First-principles data

r²SCAN+rVV10 run on H-saturated 3C-SiC(001) (2×1) surface, neutral N atom on Si's site, surface cell area 1.52 nm² (remark: includes a rearrangement of the surface; the dopant has lost some of that site's bonds) finished: average length of the N–host bonds in the third atomic layer, in the trough between dimer rows = 1.58 Å